Calculated properties

- ZnCd4In2S8 in I-4m2: PBEsol electron effective mass 0.15 electron masses